Task: estimate the ωB97X-D3(BJ) result for gaseous TaF4(NHtBu)⁻ (doublet, anion of: (tert-butylamido)tetrafluorotantalum).
Answer: Hirshfeld charge on Ta 0.60 e, least positive Hirshfeld charge at a single F center -0.36 e, max. Hirshfeld charge on one F atom -0.30 e, Hirshfeld charge on the tert-butylamido ligand -0.29 e, Hirshfeld Nα − Nβ for the Ta atom 0.79 and minimum stockholder (Hirshfeld) spin population at an individual F atom 0.01

Task: estimate the ωB97X-D3(BJ) result for gaseous TaCl5(NCMe)⁺ (doublet, cation of: (acetonitrile)pentachlorotantalum).
Answer: Hirshfeld charge on Ta 0.61 e, least positive Hirshfeld charge at a single Cl center -0.02 e, max. Hirshfeld charge on one Cl atom 0.06 e, Hirshfeld charge on the acetonitrile ligand 0.33 e, Hirshfeld Nα − Nβ for the Ta atom 0.01 and minimum stockholder (Hirshfeld) spin population at an individual Cl atom 0.00

Q: What does ωB97X-D3(BJ) give for gaseous TaCl2Br2⁺ (singlet, cation of: dibromodichlorotantalum)?
A: The Hirshfeld charge on Ta is 0.67 e, the Hirshfeld partial charge on each chlorine atom is 0.05 e and the Hirshfeld partial charge on each bromine atom is 0.12 e.

Task: estimate the ωB97X-D3(BJ) result for gaseous TaO⁻ (triplet, anion of: tantalum monoxide).
Answer: Hirshfeld charge on Ta -0.48 e, Hirshfeld charge on O -0.52 e, Hirshfeld Nα − Nβ for the Ta atom 2.03 and Hirshfeld Nα − Nβ for the O atom -0.03

Q: What does ωB97X-D3(BJ) give for gaseous TaMe3 (name: trimethyltantalum) (remark: a ground state's spin is unsure)?
A: The Hirshfeld charge on Ta is 0.44 e and the Hirshfeld charge on each CH3 ligand is -0.14 e.

Q: What does ωB97X-D3(BJ) give for gaseous Ta(NtBu)(NEt2)2⁺ (singlet, rearranged, cation of: (tert-butylimido)bis(diethylamido)tantalum)?
A: The Hirshfeld charge on Ta is 0.75 e.

Task: estimate the ωB97X-D3(BJ) result for gaseous TaBr2 (name: tantalum dibromide) (remark: a ground state's spin is unsure).
Answer: Hirshfeld charge on Ta 0.32 e, Hirshfeld partial charge on each bromine atom -0.16 e, Hirshfeld Nα − Nβ for the Ta atom 2.94 and Hirshfeld spin population on each Br atom 0.03

Task: estimate the ωB97X-D3(BJ) result for gaseous TaF2(OH)⁺ (doublet, cation of: difluoro(hydroxo)tantalum).
Answer: Hirshfeld charge on Ta 1.23 e, Hirshfeld partial charge on each fluorine atom -0.13 e, Hirshfeld partial charge of the OH fragment 0.03 e, Hirshfeld Nα − Nβ for the Ta atom 0.98, Hirshfeld spin population on each F atom 0.01 and sum of Hirshfeld spin populations on O and H of the hydroxo ligand 0.01

Q: What does ωB97X-D3(BJ) give for gaseous TaCl5(AsH3) (name: (arsine)pentachlorotantalum)?
A: The Hirshfeld charge on Ta is 0.50 e, the least positive Hirshfeld charge at a single Cl center is -0.17 e, the max. Hirshfeld charge on one Cl atom is -0.10 e and the Hirshfeld charge on the arsine ligand is 0.26 e.

Task: estimate the ωB97X-D3(BJ) result for gaseous TaH⁻ (quartet, anion of: tantalum monohydride).
Answer: Hirshfeld charge on Ta -0.72 e, Hirshfeld charge on H -0.28 e, Hirshfeld Nα − Nβ for the Ta atom 2.96 and Hirshfeld Nα − Nβ for the H atom 0.04

Task: estimate the ωB97X-D3(BJ) result for gaseous Ta(NtBu)Br2 (name: dibromo(tert-butylimido)tantalum).
Answer: Hirshfeld charge on Ta 0.51 e, Hirshfeld charge on the NtBu ligand -0.18 e, Hirshfeld partial charge on each bromine atom -0.16 e, Hirshfeld Nα − Nβ for the Ta atom 0.99, Hirshfeld fragment spin of the tert-butylimide ligand -0.01 and Hirshfeld spin population on each Br atom 0.01

Q: What does ωB97X-D3(BJ) give for gaseous TaBr⁺ (quartet, cation of: tantalum monobromide)?
A: The Hirshfeld charge on Ta is 0.89 e, the Hirshfeld charge on Br is 0.11 e, the Hirshfeld Nα − Nβ for the Ta atom is 2.98 and the Hirshfeld Nα − Nβ for the Br atom is 0.03.

Task: estimate the ωB97X-D3(BJ) result for gaseous Ta(SH)⁻ (quartet, anion of: (sulfanyl)tantalum).
Answer: Hirshfeld charge on Ta -0.62 e, hydrosulphide ligand charge (Hirshfeld) -0.38 e, Hirshfeld Nα − Nβ for the Ta atom 2.90 and Hirshfeld spin population on the sulfanyl ligand 0.10

Q: What does ωB97X-D3(BJ) give for gaseous Ta(iPr)Cl4⁺ (doublet, cation of: tetrachloro(isopropyl)tantalum)?
A: The Hirshfeld charge on Ta is 0.69 e, the Hirshfeld charge q(iPr) is 0.26 e, the Hirshfeld partial charge on each chlorine atom is 0.01 e, the Hirshfeld Nα − Nβ for the Ta atom is 0.15, the Hirshfeld spin population on the isopropyl ligand is 0.75 and the Hirshfeld spin population on each Cl atom is 0.01.

Task: estimate the ωB97X-D3(BJ) result for gaseous TaCl4(NHMe) (name: tetrachloro(methylamido)tantalum).
Answer: Hirshfeld charge on Ta 0.64 e, least positive Hirshfeld charge at a single Cl center -0.18 e, max. Hirshfeld charge on one Cl atom -0.14 e and Hirshfeld charge on the methylamido ligand -0.03 e

Q: What does ωB97X-D3(BJ) give for gaseous TaHCl3 (name: trichlorohydridotantalum)?
A: The Hirshfeld charge on Ta is 0.52 e, the Hirshfeld charge on H is -0.12 e, the least positive Hirshfeld charge at a single Cl center is -0.16 e, the max. Hirshfeld charge on one Cl atom is -0.12 e, the Hirshfeld Nα − Nβ for the Ta atom is 0.83 and the Hirshfeld Nα − Nβ for the H atom is 0.02.